MgIn₂ intermetallic (P4/mmm, #123)
functional: DFT (r2SCAN)
spectral width of the hyperbolic region: 0.00 eV
CIELAB chroma: 0.00
CIELAB lightness: 95
a*: 0.00
b* (yellowness/blueness): 0.00
plasma energy (minimum over polarisation directions): 7.07 eV

V2Re2NiBe7 (P-3m1)
functional: DFT (r2SCAN)
calculated density: 8.37 g cm⁻³
cohesion energy: 5.03 eV per atom
N(E_F): 0.49 per eV per atom

LiS₂Sb (Fdd2, #43)
functional: hybrid DFT (HSE06)
calculated band gap: 1.0 eV

CoMoN₂ (cobalt molybdenum nitride) (P6̄m2, #187)
functional: DFT (r2SCAN)
ΔH_f: -0.2 eV per atom

B₂BaMgO₅ (C2, #5)
functional: DFT (r2SCAN)
calculated direct band gap: 5.36 eV

LaBiO2Cl2 (Pmma)
functional: DFT (r2SCAN)
ΔH_f: -2.5 eV per atom

SSe₂Y (Cmcm, #63)
functional: vdW-DF3-opt2
cell volume per atom: 22 Å³ per atom

KOCN (R3m)
functional: DFT (r2SCAN)
electronic part of the relative permittivity (ε_el): 2.01
lowest zone-center optical phonon frequency: 120 cm⁻¹
maximum zone-center phonon frequency with LO-TO splitting: 2302 cm⁻¹
mean polar phonon frequency: 165 cm⁻¹

KLi₂Cu₃N₂ (potassium lithium copper nitride) (C2, #5)
functional: DFT (r2SCAN)
cell volume per atom: 15 Å³ per atom

BO₄Ta (I4₁/amd, #141), temperature: 300
functional: Boltzmann equation in r2SCAN
orientationally averaged κ_lat at room temperature from r2SCAN: 46.1 W/(m K)
minimum over directions of the lattice thermal conductivity κ_l at room temperature from r2SCAN Boltzmann transport: 43.10 W/(m K)
κ_ph anisotropy ratio (max/min, 300 K, r2SCAN-BTE): 1.21
mean relative phonon linewidth at room temperature (BTE, r2SCAN): 0.6 %
off-diagonal share of the lattice thermal conductivity at room temperature from r2SCAN Boltzmann transport: 1 %

CaZrPt₂As₂ (calcium zirconium platinum arsenide) (P6₃/mmc, #194)
functional: r2SCAN, from the optical spectrum
plasma frequency of the Drude term: 3.16 eV

CrSiSe3 (R-3)
functional: r2SCAN+rVV10, averaged at 300 K
average hole effective mass: 0.76 m₀

Gd2S3-type O₃Y₂
functional: DFT (r2SCAN)
CBM effective mass: 0.69 m₀

CrVO4-type InO₄P
functional: DFT (r2SCAN)
remark: without LO-TO splitting
ω_max(Γ): 1167 cm⁻¹

Li3NbOCl5 (Cmmm)
functional: r2SCAN+rVV10
ΔH_f: -2.1 eV per atom

RbScO₂ (rubidium scandium oxide) (P6₃/mmc, #194)
functional: DFT (r2SCAN)
elastic shear modulus: 62.9 GPa
Young's modulus: 158 GPa

PtCdSi (Pnma)
functional: DFT (r2SCAN)
cell volume per atom: 19 Å³ per atom

Na3CrO3F3 (R3)
functional: the Bethe-Salpeter equation (on r2SCAN's bands)
BSE-calculated electron–hole binding energy of the lowest-lying spin-singlet exciton: 3.639 eV
splitting between the lowest singlet and the lowest bright exciton: 1221 meV
first bright exciton's total oscillator strength: 0.38 per nm³
first bright exciton's oscillator strength in its most strongly absorbed polarisation: 0.6 per nm³
singlet–triplet exchange splitting of the lowest exciton: 605.3 meV

Cl₃H₄N (R3m, #160)
functional: optB86b-vdW
net magnetic moment μ: 0.0 Bohr magnetons per atom

LuSiB3O8 (Pna21)
functional: hybrid DFT (HSE06)
calculated direct band gap: 7.71 eV

BaAuSnBi intermetallic (Cmcm, #63)
functional: r2SCAN+rVV10
cell volume per atom: 31 Å³ per atom

LiV2ReO9 (P4/n), compare: mixture
functional: DFT (PBEsol)
V_0 (PBEsol): 14.59 Å³ per atom
E_f (PBEsol): -2.089 eV per atom

3R-CNb₂S₂
functional: vdW-DF3-opt2
ΔH_f: -1.0 eV per atom

K2BeTe2 (Ibam)
functional: r2SCAN+rVV10
calculated density: 3.52 g cm⁻³
signed distance to the hull of all other phases (positive above): -59 meV atom⁻¹
cohesion energy: 3.11 eV per atom